Computed values

We ran transition-state theory on HSE06-D3(BJ)//r2SCAN+rVV10 on the reaction O-H* + Si2H6 → O-SiH2(SiH3)* + H2 on methylated a-SiO2 representing SiOCH, with surface densities of 2.8 nm⁻² for Si-CH3 and 1.4 nm⁻² for OH (surface cell area 1.45 nm², p = 10 Pa) (remark: r2SCAN+rVV10 missed its lab check on sticking probabilities; one patch of a glass that a learned potential made; the slab may have a lower form) and found that its log10 of the site-normalized net reaction rate in s⁻¹ at 150 °C, with competing channels neglected is -12.3, its log10 of the site-normalized net reaction rate in s⁻¹ at 250 °C, with competing channels neglected is -9.9, its log10 of the site-normalized net reaction rate in s⁻¹ at 350 °C, with competing channels neglected is -8.2 and its log10 of the site-normalized net reaction rate in s⁻¹ at 450 °C, with competing channels neglected is -7.0.